the first transition state in the aqueous oxidation of the Si-Sn bond of SiH2(OH)-SnH3 (a cluster model of SiGeSn) by H2O2, 3 further explicit waters, etchant at 1 mol/L, multistep oxidation; at this point: Si-O forms, Si-Sn breaks and H transfer | ωB97M-V/SMD//B3LYP-D4 | Si(central)–Sn(leaving) Wiberg index: 0.78 | net atomic charge of the silicon centre from intrinsic atomic orbitals: 0.97 e | partial charge on the leaving tin from intrinsic atomic orbital analysis: 0.26 e | Si-O Wiberg bond order (forming bond): 0.34